Simulation summary

* Sr₂CuO₃ (space group Immm, orthorhombic): DFT-HSE06 sizes of the largest moments within atomic spheres (Cu) 0.63 μB [experiment: ordered moment = 0.06 μB (for Cu)]